Simulation summary

Formula, Space group, Case, Functional, Result
trigonal PtPF, P3m1, at p = 2 GPa, rev-vdW-DF2, lattice constant a 3.330 Å; lattice constant c 4.802 Å; density 8.823 g/cm³; mean distance to the nearest neighbour 2.322 Å
LiGd4Sn15, R-3m, -, PBE+U, lattice constant a 6.662 Å; lattice constant c 41.38 Å
monoclinic ordered In0.75Al0.25N, Pm, (001)-plane biaxial strain: +3%, r²SCAN, lattice constant a 5.724 Å; lattice constant b 3.520 Å; lattice constant c 5.835 Å; density 6.038 g/cm³; mean distance to the nearest neighbour 2.043 Å; shortest distance from N to its first shell of neighbours 1.907 Å
orthorhombic Li2Ni5Ga3, Cmcm, -, GGA-PBE, lattice constant a 4.122 Å; lattice constant b 12.09 Å; lattice constant c 10.37 Å
tetragonal VNbO4, I-4m2, -0.75% [001] uniaxial strain, GGA-PBE, lattice constant a 3.892 Å; lattice constant c 9.771 Å; density 4.663 g/cm³; mean distance to the nearest neighbour 1.988 Å; shortest distance from O to its first shell of neighbours 1.984 Å; longest distance from O to its first shell of neighbours 2.057 Å
rhombohedral Zn3GeO4, R3m, (0001)-plane biaxial strain: -1%, rev-vdW-DF2, lattice constant a 3.335 Å; lattice constant c 30.95 Å; density 5.560 g/cm³; mean distance to the nearest neighbour 1.989 Å; shortest distance from O to its first shell of neighbours 1.955 Å; longest distance from O to its first shell of neighbours 2.029 Å
HfZrSe4, C2/m, -2% uniaxial strain along [100], PBE+D3(BJ), lattice constant a 13.45 Å; lattice constant b 3.740 Å; lattice constant c 6.435 Å; density 6.753 g/cm³; mean distance to the nearest neighbour 2.667 Å; shortest distance from Se to its first shell of neighbours 2.663 Å
triclinic SnPbSi3Ge5, P1, -, GGA-PBEsol, lattice constant a 5.804 Å; lattice constant b 7.076 Å; lattice constant c 7.108 Å; density 5.283 g/cm³; mean distance to the nearest neighbour 2.460 Å